Simulation summary

PET-OMAD-S (machine-learned potential) gives ZrCu2Cd (Fm-3m, #225) (cell parameters taken from ZrCu2Ga) a lowest optical phonon at the zone centre (negative if imaginary) of 158.5 cm⁻¹.